formula & space group & method & remark & result & measured \\
\hline
Ta₂V₃Si & P6₃/mmc & r2SCAN & - & volume 14.6 Å³ per atom & - \\
GeSiS₄ & I4̄ & r²SCAN's bands fitted to HSE06's (with spin-orbit coupling) & - & band gap of the bands used, in HSE06 with spin-orbit coupling 3.56 eV & - \\
BaNdGaO₄ & I4mm & r2SCAN & - & energy of formation -2.87 eV per atom & - \\
AgIn₃Sb₂Te₂ & P4̄m2 & Boltzmann equation in r²SCAN+rVV10 & - & share of the lattice thermal conductivity that is tunnelling between modes in r2SCAN with dispersion forces at 300 K 2.98 %; mean width of the phonons, as a share of their frequency, in r2SCAN with dispersion forces at 300 K 2.7 % & - \\
V₃SCl₇(011̄2) & P3m1 & r²SCAN+rVV10 & may be polar & surface energy 0.34 J/m² & - \\
ZrP₂ & Pnma & r2SCAN & - & net moment 0.00 μB per atom & - \\
Pb2AsI & R-3m & r²SCAN+rVV10 & - & shear modulus 21 GPa; Young's modulus 54 GPa & - \\
Sb4O5Br2 & P21/c & r²SCAN+rVV10 & - & net moment 0.00 μB per atom & - \\
Sr2CuTeO6 & I4/m & r²SCAN+U+rVV10 & - & net moment 0.00 μB per atom & - \\
SrIn2Se4 & Fddd & r²SCAN+rVV10 & - & lattice thermal conductivity along a at 300 K by the Boltzmann equation in r2SCAN 1.71 W/(m K); lattice thermal conductivity along b at 300 K by the Boltzmann equation in r2SCAN 1.07 W/(m K); lattice thermal conductivity along c at 300 K by the Boltzmann equation in r2SCAN 1.21 W/(m K); free path beyond which half of the heat is carried at 300 K by the Boltzmann equation in r2SCAN 47.7 nm; mean lattice thermal conductivity with one isotope of each element at 300 K by the Boltzmann equation in r2SCAN 1.33 W/(m K); share of the heat-carrying phonons' scattering that is by four-phonon collisions at 300 K by the Boltzmann equation in r2SCAN 6.1 % & - \\
ZnO & F-43m & r²SCAN, of the electrons alone, at long wavelengths & - & birefringence 0.000; refractive index 2.123 & ZnO (P63mc): refractive index 2.029 (at 589 nm); ZnO (zincite, P63mc): size of the birefringence 0.016 (at 589 nm, uniaxial positive) \\
SnS₂ & Fd3̄m & derived from AMSET without the carriers' screening of phonons (r²SCAN's bands fitted to HSE06's, with spin-orbit coupling), and from the phonons' Boltzmann equation (r²SCAN) & - & peak figure of merit with electrons at 600 K for the lattice scaled from 300 K 0.168 & - \\
Bi₈Te₃ & R3̄m & r²SCAN+D4 & - & volume 35.4 Å³ per atom & - \\
CuGa₅Te₈ & P4̄2m & HSE06 & - & computed band gap 1.00 eV & - \\
IrCu₂Ga₇ & P4/mnc & r²SCAN, from the optical spectrum & - & plasma energy of the free electrons 3.65 eV & - \\
La₁₁V₄O₂₆ & P1̄ & r2SCAN & - & energy of formation -3.46 eV per atom & - \\